DFT results

LC-ωPBE-D3(BJ)/SMD//B3LYP-D4 gives the aqueous cleavage of the Si-Si bond of Si(SiH3)2(OH)-SiH3 (a cluster model of silicon) by OH⁻ (4 further explicit waters, etchant at 1 mol/L, associative path) (remark: this method missed its lab check) a Gibbs energy of the product complex relative to the separated reactants (25 °C) of -90.4 kJ/mol.